Simulation summary

## hydroxylated α-cristobalite SiO2(101) (single silanols, 4.9 OH/nm²), band of the antisymmetric Si-O stretch of O bonded to two Si (one mode per cell) at the reacting site before the step O-SiMe3* + ZrCl4 → O-ZrCl3* + SiMe3Cl (earlier: SiMe3(NMe2) binds at O-H and loses NMe2 as HNMe2), in-plane cell area of 1.6 nm²
GGA-PBEsol results
remark: not checked against measurements; rough, from few k-points
sum of the two in-plane components of the infrared intensity per cell: 12 km/mol